NH2NH adsorbed on Ru(0001) precovered with 1.3 cod per nm², 1.59 nm² cell, cod: 1,5-cyclooctadiene; r²SCAN+rVV10//rev-vdW-DF2 (remark: the same calculation in rev-vdW-DF2 missed its lab check on clean surfaces; the clean surface's cell may differ in width); change in adsorption energy from the clean surface (positive if weaker) 0.37 eV
RhF₆ on Al-precovered Rh(111) (11.9 Al/nm²), 1.01 nm² cell; r²SCAN+rVV10//rev-vdW-DF2 (remark: the same calculation in rev-vdW-DF2 missed its lab check on clean surfaces; it may split as it lands; the energy of spin polarization is rev-vdW-DF2's; the search may have missed a lower arrangement of the layer; the slab's lower magnetic state isn't used); change in adsorption energy from the clean surface (positive if weaker) -4.69 eV
N₂O* on Ir(111) at an EtCp precoverage of 1.9 nm⁻², 1.61 nm² cell; rev-vdW-DF2 (remark: this method missed its lab check on clean surfaces; the clean surface's cell may differ in width); change in adsorption energy from the clean surface (positive if weaker) -0.29 eV
SiH3Cl adsorbed on Ni/Si-terminated NiSi(111) precovered with 1.9 acac per nm², 1.54 nm² cell, acac: acetylacetonate; rev-vdW-DF2 (remark: this method missed its lab check on clean surfaces; the clean surface's cell may differ in width); change in adsorption energy from the clean surface (positive if weaker) -0.11 eV
AlH3(N(CH3)3) adsorbed on Mo(110) precovered with 3.6 N(CH3)2 per nm², 1.12 nm² cell; rev-vdW-DF2 (remark: this method missed its lab check on clean surfaces; the layer rearranges into a higher form than its reference, and a lower one may exist; it may split as it lands; an adsorbed state may be short-lived); change in adsorption energy from the clean surface (positive if weaker) 1.29 eV
NbCl₅ adsorbed on Cl-precovered (7.8 nm⁻²) Si-terminated NbSi₂(101̄2), 1.53 nm² cell; optB88-vdW//rev-vdW-DF2 (remark: the same calculation in rev-vdW-DF2 missed its lab check on clean surfaces; the surface itself rearranges; it may split as it lands; the layer has a lower arrangement that the search missed; the clean surface was searched harder than the layer; it binds differently on the clean surface); change in adsorption energy from the clean surface (positive if weaker) 1.82 eV